Calculated properties

* Be2SnSiP4 (P-4m2): r2SCAN meta-GGA bulk elastic modulus 90 GPa
* C4 Co1 Sc3 (Immm): GGA-PBEsol bulk elastic modulus 196 GPa
* F4 H1 P1 (Cmcm): r2SCAN+rVV10 bulk elastic modulus 14 GPa
* Au1 Na1 (Fm-3m): r2SCAN meta-GGA bulk elastic modulus 21 GPa
* C1 Ti1 W7 (P4/mmm): r2SCAN meta-GGA bulk elastic modulus 302 GPa
* Ir1 Zr1 (Cmcm): r2SCAN meta-GGA bulk elastic modulus 200 GPa
* 2H-MoSe2: r2SCAN+rVV10 bulk elastic modulus 48 GPa; vs experiment: bulk modulus = 45.7 GPa
* Ba2LuAlO5 (P21/m): r2SCAN meta-GGA bulk elastic modulus 93 GPa